Computed values

A neutral iridium vacancy defect (Vac<sub>Ir</sub>) (8-fold site) in tetragonal AgIr<sub>3</sub>Sc<sub>4</sub> (#123) (32-atom cell, μ<sub>i</sub> = μ<sub>i</sub>(pure element)) was studied in PET-MAD-S 1.6 (machine-learned potential), where its formation energy E<sub>f</sub> equals 2.3 eV. Within r2SCAN meta-GGA, triclinic Cu<sub>2</sub>C<sub>3</sub>S<sub>3</sub> (#2) is found to have a unit-cell parameter a of 3.887 Å, a lattice parameter b of 8.229 Å and a lattice constant c of 8.317 Å. Within PET-OMat-S (machine-learned potential), hexagonal In<sub>3</sub>NiPt<sub>2</sub>La<sub>3</sub> (#189) is found to have a cell volume per atom of 24 Å³/atom. orthorhombic Zn<sub>5</sub>Co<sub>2</sub>La (#71) was studied in r2SCAN+rVV10, where its electronic density of states near the Fermi level (within about 0.4 eV) equals 0.614 states/eV per atom. A neutral strontium vacancy defect (Vac<sub>Sr</sub>) (8-fold site) in monoclinic In<sub>2</sub>ZnSr<sub>2</sub> (#12) (30 atoms/cell) was studied in r2SCAN+SOC, where its electronic density of states near the Fermi level (within about 0.4 eV) equals 0.617 states/eV per atom. The (110) facet of monoclinic PdPtTe<sub>4</sub> (#12) (11.9-Å-thick slab) was studied in r2SCAN+D3(BJ), where its electronic density of states near the Fermi level (within about 0.2 eV) equals 0.418 states/eV per atom. Sc2PBi (P63/mmc) was studied in r2SCAN meta-GGA, where its formation energy equals -1.3 eV/atom. A two-dimensional structure of monoclinic Bi<sub>5</sub>SbS<sub>4</sub>Te<sub>5</sub> (#8) (2 layers thick) was studied in r2SCAN meta-GGA (remark: doubtful), where its electron affinity equals 4.6 eV. Within r2SCAN meta-GGA, substitutional nitrogen on the oxygen site (N<sub>O</sub>) (site 1 of 3) in monoclinic WBa<sub>3</sub>O<sub>6</sub> (#14) (4.17% N substitution) is found to have a net magnetic moment of the simulation cell (spin only) of 1 μB and a largest atomic spin magnetic moment of 0.668 μB. orthorhombic BiHf<sub>2</sub>Sc<sub>2</sub>As (#74) was studied in r2SCAN meta-GGA, where its calculated E<sub>g</sub> equals 0.0 eV. O substituting for N (next to 1 Ge and 3 Si) in SnGe2Si3N8 (R-3m) (1 in 16) was studied in DFT (PBEsol) (remark: doubtful: the moment doesn't fit the electron count, so bands are partly filled on this k-mesh), where its net magnetic moment of the simulation cell (spin only) equals 0.536 μB and its largest atomic spin magnetic moment equals 0.092 μB. triclinic Pb<sub>7</sub>GaS<sub>4</sub>Te<sub>4</sub> (#1) (dopants far apart) was studied in HSE06 hybrid DFT (remark: doubtful: it includes the strain energy of another functional's geometry), where its pair binding energy (negative = bound) equals -0.360 eV. A neutral tellurium vacancy defect (Vac<sub>Te</sub>) (site 1 of 4) in triclinic ordered Cd<sub>0.5</sub>Zn<sub>0.5</sub>Se<sub>0.5</sub>Te<sub>0.5</sub> (#1) (32-atom cell, μ<sub>i</sub> = μ<sub>i</sub>(pure element)) was studied in HSE06 hybrid DFT (remark: doubtful: it includes the strain energy of another functional's geometry), where its formation energy E<sub>f</sub> equals 3.0 eV. A neutral gallium self-interstitial (Ga<sub>i</sub>) in monoclinic ordered GaP<sub>0.8</sub>Sb<sub>0.2</sub> (#8) (30-atom cell, μ<sub>i</sub> = μ<sub>i</sub>(pure element)) was studied in MACE-MPA-0 (machine-learned potential), where its formation energy E<sub>f</sub> equals 2.1 eV. A neutral cesium vacancy defect (Vac<sub>Cs</sub>) in elpasolite YNaCs<sub>2</sub>Cl<sub>6</sub> (30 atoms/cell) was studied in HSE06 hybrid DFT (remark: doubtful), where its net magnetic moment of the simulation cell (spin only) equals 1 μB. Within vdW-DF3-opt1, the (110) facet of tetragonal Cu<sub>2</sub>MoTi<sub>3</sub> (#123) (8.9-Å-thick slab) is found to have an electronic density of states near the Fermi level (within about 0.2 eV) of 1.193 states/eV per atom. A (100) film of LaZnAs2 (about 8 Å thick (on the ordered crystal's own axes), with Ag for the outermost Zn) was studied in DFT (PBEsol), where its electronic density of states near the Fermi level (within about 0.2 eV) equals 0.507 states/eV per atom. orthorhombic NbHf<sub>2</sub>TiO<sub>8</sub> (#65) was studied in r2SCAN meta-GGA, where its largest atomic spin magnetic moment equals 0.696 μB. The (11-20) facet of rhombohedral NaN<sub>3</sub> (10.9-Å-thick slab) was studied in HSE03, where its ionisation energy equals 6.0 eV. Substitutional antimony on the tellurium site (Sb<sub>Te</sub>) in monoclinic Ga<sub>2</sub>CdSe<sub>2</sub>Te<sub>2</sub> (#5) (1 in every 10 substituted) was studied in r2SCAN+D4, where its net magnetic moment of the simulation cell (spin only) equals 1 μB and its largest atomic spin magnetic moment equals 0.334 μB. Within SOGGA, orthorhombic PtSi is found to have an electronic density of states near the Fermi level (within about 0.4 eV) of 0.255 states/eV per atom. Within HSE06 hybrid DFT, a neutral silicon vacancy defect (Vac<sub>Si</sub>) (site 3 of 4) in monoclinic NiPd<sub>3</sub>Si<sub>4</sub> (#6) (32 atoms/cell) is found to have an electronic density of states near the Fermi level (within about 0.4 eV) of 0.188 states/eV per atom. Within r2SCAN0, I substituting for S (site 2 of 2) in K2CdSnS4 (C2) (25% I) (remark: doubtful) is found to have a calculated maximum bandgap in the neighbourhood of the Fermi energy of 1.560 eV. In the lab, undoped K2CdSnS4 (monoclinic) shows a band gap of 2.2 eV. tetragonal FeMnS<sub>2</sub> (#115) was studied in DFT-LDA, where its electronic density of states near the Fermi level (within about 0.2 eV) equals 1.320 states/eV per atom, its average Fermi velocity equals 1.852 10⁵ m/s, its electron spin polarization in an energy window around E<sub>F</sub> equals -54.76 % and its largest atomic spin magnetic moment equals 0.936 μB. Within DFT (PBEsol), the (100) facet of tetragonal RhLaGe (#109) (8.7-Å-thick slab) is found to have a work function of 3.3 eV. Within PBEsol+DMFT, rhombohedral SnCr<sub>2</sub>ZnO<sub>6</sub> (#146) is found to have a highest long-lived on-site d-electron moment in the paramagnetic (PM) phase of 2.932 μB and a highest instantaneous on-site magnetic moment of the d electrons of 3.064 μB. Neutral antisite tin on the sulfur sublattice (Sn<sub>S</sub>) (next to 1 Nb and 2 Sn) in monoclinic Nb<sub>2</sub>HfSnS<sub>8</sub> (#10) (24-atom cell, μ<sub>i</sub> = μ<sub>i</sub>(pure element)) was studied in DFT-LDA (remark: doubtful: it includes the strain energy of another functional's geometry), where its formation energy E<sub>f</sub> equals 1.0 eV. Within SOGGA, Ge substituting for Al (next to 3 P and 1 Sb) in Ga2Al2P3Sb (P3m1) (25% Ge) (remark: doubtful) is found to have a net magnetic moment of the simulation cell (spin only) of 0.275 μB and a largest atomic spin magnetic moment of 0.057 μB. Within r2SCAN meta-GGA, Fe substituting for V in ilmenite-type CuVO3 (R-3) (1 in 8) is found to have a unit-cell parameter a of 4.949 Å, a lattice constant c of 13.96 Å, a ⟨d<sub>NN</sub>⟩ (dopant site, 3-fold coordination) of 1.918 Å and a relative change in volume per atom of 0.107 %. Within PBEsol+D3, substitutional indium on the silicon site (In<sub>Si</sub>) (site 1 of 2) in tetragonal BeMgSi<sub>2</sub>P<sub>4</sub> (#82) (1 in every 10 substituted) (remark: doubtful: the moment doesn't fit the electron count, so bands are partly filled on this k-mesh) is found to have a calculated maximum bandgap in the neighbourhood of the Fermi energy of 1.155 eV and a calculated HOMO-LUMO gap of 0.000 eV. PtCo2CuRuAl5 (Cm) was studied in PET-OMat-S (machine-learned potential), where its transverse acoustic velocity v<sub>T</sub> in polycrystalline form equals 3.091 km/s and its Debye temperature Θ<sub>D</sub> from the average sound velocity equals 424.8 K. A neutral barium vacancy defect (Vac<sub>Ba</sub>) in Fe-langasite Ba<sub>3</sub>Fe<sub>3</sub>Si<sub>2</sub>TaO<sub>14</sub> (46 atoms/cell) was studied in r2SCAN meta-GGA (remark: not the ground state), where its net magnetic moment of the simulation cell (spin only) equals 28 μB and its largest atomic spin magnetic moment equals 3.856 μB.